AlTa2Zr3C2 (P3m1); PBEsol; heat of formation -0.51 eV/atom
Ga4AgPd3Ca2 (P-4m2), (001) biaxial strain, ε = +1%; r2SCAN; ε⊥ (normal to the (001) plane) -1.543 %